- InAl2N3 in Cm, #8, -0.8% biaxial strain in the (100) plane: GGA-PBE energy relative to the unstrained cell 1.578 meV/atom, mean in-plane stress, positive in tension -2.470 GPa
- Ga8P5As3 in Pm, #6, +1.5% biaxial strain in the (100) plane: GGA-PBE energy relative to the unstrained cell 4.535 meV/atom, mean in-plane stress, positive in tension 2.254 GPa
- Mg5Zn2O7 in R-3m, #166, -1.5% uniaxial strain along [11-20]: CHGNet 0.3.0 (machine-learned potential) energy relative to the unstrained cell 1.265 meV/atom, uniaxial stress, positive in tension -2.796 GPa
- LaLuSi2O7 in C2, +2.25% shear strain between [100] and [010]: GGA-PBEsol energy relative to the unstrained cell 0.953 meV/atom, shear stress 1.022 GPa
- Al4P3As in R3m, #160, -2% uniaxial strain along [1-100]: GFN1-xTB (tight binding) energy relative to the unstrained cell 2.583 meV/atom, uniaxial stress, positive in tension -1.916 GPa
- MgZnSiO4 in Imma, +2.4% uniaxial strain along [010], other dimensions held: r2SCAN meta-GGA energy relative to the unstrained cell 5.397 meV/atom, uniaxial stress, positive in tension 7.662 GPa
- CdZn2SSe2 in Cm, #8, +0.5% uniaxial strain along [100]: GGA-PBEsol energy relative to the unstrained cell 0.138 meV/atom, uniaxial stress, positive in tension 0.372 GPa
- SiC in P3m1, #156, -2.4% biaxial strain in the (10-10) plane: GGA-PBEsol energy relative to the unstrained cell 21.67 meV/atom, mean in-plane stress, positive in tension -14.22 GPa